Calculated properties

Q: What does r²SCAN+rVV10 give for a tetragonal WO₃(001)/trigonal BaSb₂O₆(101̄2) junction?
A: The ideal work of separation is 0.832 J m⁻², the smallest cross-interface atomic separation is 1.95 Å and the interfacial dipole shift is -0.271 eV.

Task: estimate the r²SCAN+rVV10 result for an orthorhombic SrZrO₃(101)/cubic SrTiO₃(100) junction, fit 2.
Answer: ideal work of separation 3.05 J m⁻², smallest cross-interface atomic separation 1.95 Å and interfacial dipole shift -2.74 eV

Task: estimate the r²SCAN+rVV10 result for an α-Al(111)/cubic GaSb(110) junction (remark: this method failed a lab check: work of separation).
Answer: ideal work of separation 0.876 J m⁻²

Q: What does r²SCAN+rVV10 give for an α-Al(110)/cubic BaSnO₃(110) junction, fit 4 (remark: this method failed a lab check: work of separation)?
A: The ideal work of separation is 2.50 J m⁻².

Q: What does r²SCAN+rVV10 give for a monoclinic MgWO₄(110)/columbite MgNb₂O₆(010) junction, fit 2?
A: The ideal work of separation is 0.921 J m⁻², the smallest cross-interface atomic separation is 2.02 Å and the interfacial dipole shift is 0.348 eV.

Task: estimate the r²SCAN+rVV10 result for Pm-3m ZrRh3(100) on Pnma SrHfO3(010) (remark: this method failed a lab check: work of separation).
Answer: ideal work of separation 2.44 J m⁻²

Task: estimate the r²SCAN+rVV10 result for a cubic ScS(100)/cubic AlSb(110) junction (remark: this method failed a lab check: work of separation).
Answer: ideal work of separation 0.680 J m⁻²

Q: What does r²SCAN+rVV10 give for Pm-3m RuAl(110) on R3c Ag3AsSe3(11-20) (remark: this method failed a lab check: work of separation)?
A: The ideal work of separation is 2.05 J m⁻².

Q: What does r²SCAN+rVV10 give for an orthorhombic SiSe₂(100)/β-K₂SO₄(100) junction?
A: The ideal work of separation is 0.194 J m⁻², the smallest cross-interface atomic separation is 3.11 Å and the interfacial dipole shift is 0.524 eV.

Q: What does r²SCAN+rVV10 give for the interface between Ti(0001) and MgO(001) (remark: this method failed a lab check: a work of adhesion's change between two substrates)?
A: The ideal work of separation is 1.31 J m⁻², the work of adhesion (capped at twice the metal surface energy) is 1.31 J m⁻² and the contact angle is 117 degrees.

Q: What does r²SCAN+rVV10 give for a cubic ZrRu(100)/orthorhombic AlGaN₂(010) [wurtzite (10-10)] junction (remark: this method failed a lab check: work of separation)?
A: The ideal work of separation is 3.01 J m⁻².

Q: What does r²SCAN+rVV10 give for Fm-3m SrF2(110) on P4/nmm LaOBr(001), fit 2?
A: The ideal work of separation is 0.203 J m⁻², the smallest cross-interface atomic separation is 3.10 Å and the interfacial dipole shift is -0.244 eV.

Task: estimate the r²SCAN+rVV10 result for a cubic CaS(100)/orthorhombic CsS(101) junction.
Answer: ideal work of separation 0.261 J m⁻², smallest cross-interface atomic separation 3.02 Å and interfacial dipole shift 1.98 eV

Task: estimate the r²SCAN+rVV10 result for a cubic PbS(100)/tetragonal Ba₂ZnN₂(001) junction, fit 2.
Answer: ideal work of separation 0.664 J m⁻², smallest cross-interface atomic separation 2.21 Å and interfacial dipole shift 1.84 eV

Task: estimate the r²SCAN+rVV10 result for a fluorite-type DyH₂(110)/cubic CaS(100) junction (remark: this method failed a lab check: work of separation).
Answer: ideal work of separation 0.727 J m⁻²

Q: What does r²SCAN+rVV10 give for TiAl(101) on ZrO2(−111) (baddeleyite structure) (remark: this method failed a lab check: a work of adhesion's change between two substrates)?
A: The ideal work of separation is 1.57 J m⁻², the work of adhesion (capped at twice the metal surface energy) is 1.57 J m⁻² and the contact angle is 104 degrees.

Q: What does r²SCAN+rVV10 give for a cubic PbS(110)/tetragonal ZnSnAs₂(110) junction, fit 2?
A: The ideal work of separation is 0.998 J m⁻², the smallest cross-interface atomic separation is 2.43 Å and the interfacial dipole shift is -0.732 eV.

Q: What does r²SCAN+rVV10 give for a cubic Ir(111)/cubic ZrRu(111) junction?
A: The ideal work of separation is 4.82 J m⁻², the smallest cross-interface atomic separation is 2.64 Å and the contact potential difference Φ(Ir) − Φ(ZrRu) is 1.54 eV.

Task: estimate the r²SCAN+rVV10 result for a tetragonal YPO₄(100)/rhombohedral CuInO₂(011̄2) junction.
Answer: ideal work of separation 1.27 J m⁻², smallest cross-interface atomic separation 2.24 Å and interfacial dipole shift 0.512 eV

Q: What does r²SCAN+rVV10 give for a SiC(110) (F4̄3m)/orthorhombic LaYO₃(001) junction?
A: The ideal work of separation is 2.36 J m⁻², the smallest cross-interface atomic separation is 1.66 Å and the interfacial dipole shift is 2.29 eV.

Task: estimate the r²SCAN+rVV10 result for a hexagonal Tc(101̄1)/hexagonal GaN(112̄0) junction (remark: this method failed a lab check: work of separation).
Answer: ideal work of separation 3.16 J m⁻²

Q: What does r²SCAN+rVV10 give for an α-Al(111)/rhombohedral Tl₂O(0001) junction (remark: this method failed a lab check: work of separation)?
A: The ideal work of separation is 0.510 J m⁻².

Q: What does r²SCAN+rVV10 give for P6/mmm MgB2(10-11) on Fm-3m MgO(100), fit 2 (remark: this method failed a lab check: work of separation)?
A: The ideal work of separation is 0.639 J m⁻².

Task: estimate the r²SCAN+rVV10 result for a cubic CaS(100)/tetragonal LaCuOSe(102) junction.
Answer: ideal work of separation 0.994 J m⁻², smallest cross-interface atomic separation 2.28 Å and interfacial dipole shift -0.333 eV